DFT results

[r2SCAN meta-GGA] Ti₆ZnSb (space group Pm3̄) (remark: metallic, and in good metals electrons carry most of the heat): B/G = 1.88, longitudinal speed of sound = 5.78 km/s, shear-wave speed cs = 3.22 km/s, average sound velocity = 3.59 km/s, Debye temperature = 416 K, minimum lattice thermal conductivity = 1.0 W m⁻¹ K⁻¹
[r²SCAN+rVV10] MgSnAsP (space group I2₁2₁2₁): B/G = 2.22, longitudinal speed of sound = 4.89 km/s, shear-wave speed cs = 2.59 km/s, average sound velocity = 2.90 km/s, Debye temperature = 291 K, minimum lattice thermal conductivity = 0.64 W m⁻¹ K⁻¹
[r²SCAN+rVV10] P₂TeS₆ (space group R3): B/G = 1.98, longitudinal speed of sound = 3.49 km/s, shear-wave speed cs = 1.91 km/s, average sound velocity = 2.13 km/s, Debye temperature = 221 K, minimum lattice thermal conductivity = 0.49 W m⁻¹ K⁻¹
[r²SCAN+rVV10] RbGd₂CuSe₄ (space group Cmcm): B/G = 1.82, longitudinal speed of sound = 3.78 km/s, shear-wave speed cs = 2.13 km/s, average sound velocity = 2.37 km/s, Debye temperature = 237 K, minimum lattice thermal conductivity = 0.50 W m⁻¹ K⁻¹